Computed values

Crystal  System  Method  Remark  Formation energy of substitutional Ag on the Ti site (referenced to the elemental solids) [eV]  E_segr from a like site at 4.6 Å depth to this site (negative if exothermic) [eV]
single Ag-for-Ti substitution in the top atomic plane of the Si/Ti-terminated C54-TiSi₂(131) slab  cell edges a₀ < b₀ < c₀  rev-vdW-DF2  this method missed its lab check on pure metals  0.98  -2.03